Crystal & Symmetry & System & Functional & Remark & Surface energy [J m-2] \\
\hline
V2O2(OH)3 & Cm & (10-1) surface & r2SCAN+D4 & may be polar & 0.92 \\
gallium vanadium oxide Ga$_{2}$VO$_{4}$ & Imma, orthorhombic & (110) surface plane & r²SCAN & - & 0.91 \\
silver gold sulfide AgAuS & P2$_{1}$/m, monoclinic & (001) surface plane & r²SCAN & perhaps lowered by a distortion & 0.47 \\
beta-Rb2CO3 & Pnma & (001) surface & r²SCAN & - & 0.29 \\
barium lead titanium oxide BaPb$_{7}$Ti$_{12}$O$_{32}$ & Cm, monoclinic & (001) surface plane & r2SCAN+rVV10 & - & 0.32 \\
AlI$_{3}$Cl$_{6}$ (31-1) surface & C2/c, monoclinic & - & r2SCAN+rVV10 & - & 0.15 \\
Hf3Zr2Si4 & P21/c & (102) surface & r²SCAN & - & 2.05 \\
strontium copper silver phosphide Sr$_{17}$Cu$_{18}$AgP$_{18}$ & C2, monoclinic & (20-1) surface plane & r²SCAN & - & 0.96 \\